Pb$_2$SeTe [#25] (under uniaxial strain of +2.4% in the [010] direction, other dimensions fixed) was studied in GFN1-xTB (tight binding), where its strain-induced change in total energy equals 12.10 meV atom⁻¹ and its uniaxial stress σ (positive in tension) equals 5.485 GPa.
Within SevenNet-0 (machine-learned potential), TaPd [#129] (ε_[100] = -0.8%, uniaxial) is found to have a strain-induced change in total energy of -0.036 meV atom⁻¹ and a uniaxial stress σ (positive in tension) of 0.080 GPa.
Within GGA-PBEsol, ZnInAsSe [#160] ((0001) plane strained biaxially by +0.5%) is found to have a strain-induced change in total energy of 0.275 meV atom⁻¹ and an average in-plane stress (tensile positive) of 0.575 GPa.
MoPt [Pmma] (-0.8% biaxial strain in the (010) plane) was studied in SevenNet-l3i5 (machine-learned potential), where its strain-induced change in total energy equals 2.651 meV atom⁻¹ and its average in-plane stress (tensile positive) equals -3.437 GPa.
Within optB88-vdW, MgZrIrIn [#216] (+3% equibiaxial strain in (001), other strain components zero) is found to have a strain-induced change in total energy of 27.08 meV atom⁻¹ and an average in-plane stress (tensile positive) of 7.381 GPa.
Ag2CdSiSe3Te [Cm] (+3% biaxial strain in the (100) plane, other dimensions held) was studied in r²SCAN, where its strain-induced change in total energy equals 15.33 meV atom⁻¹ and its average in-plane stress (tensile positive) equals 2.863 GPa.
Within PET-MAD-S 1.6+D3(BJ) (machine-learned potential), ZnMoN$_2$ [#194] ((10-10) plane strained biaxially by -0.75%) is found to have a strain-induced change in total energy of 2.088 meV atom⁻¹ and an average in-plane stress (tensile positive) of -4.623 GPa.
Fr2RbH3 [I4/mmm] (-1% biaxial strain in the (100) plane) was studied in SG4, where its strain-induced change in total energy equals 0.496 meV atom⁻¹ and its average in-plane stress (tensile positive) equals -0.218 GPa.